V2PtS6 (space group C2/m, No. 12), at p = 6 GPa by HSE06+D3(BJ) → average DOS within approximately ±0.2 eV of the Fermi level 0.109 states/eV per atom